Simulation summary

According to r²SCAN, tetragonal Y2Pt4Zn3Ga in P-4m2 has a R(450 nm) of 43 %, a R(550 nm) of 58 %, a R(633 nm) of 65 % and a R(650 nm) of 65 %. According to r²SCAN, tetragonal ordered Ba0.75Ca0.25Mg in P4/mmm has a R(450 nm) of 56 %, a R(550 nm) of 56 %, a R(633 nm) of 52 % and a R(650 nm) of 51 %. At the r²SCAN level, orthorhombic Zr6ON2 in Pnnm shows a density of states at the Fermi level of 0.70 per eV per atom. At the r2SCAN+U level, monoclinic ZnCoF4 in P21/c shows a ∂Eg/∂p of 12.7 meV/GPa, a calculated change in band gap per unit volumetric strain of -1.46 eV, a calculated slope of the minimum direct gap vs. ln(V/V0) of -1.46 eV, a volume scaling exponent of the magnetic moment of 0.03 and a hydrostatic bulk modulus of 115 GPa.